Simulation summary

formula; space group; theory; remark; result
TiCo₇; Fm3̄m, cubic; r2SCAN; -; "largest local moment 2.05 μB; magnetisation μ_0M 1.36 T; spin polarization ratio at the Fermi energy (absolute value) 71 %; energetic preference for ferromagnetism over the lowest-lying alternative ordering 123 meV per magnetic atom"
Sr₄Mg₄HgCo₃(PO₄)₈; P1, triclinic; r²SCANh; the magnetic order is undecided; net spin moment 0.06 μ_B/atom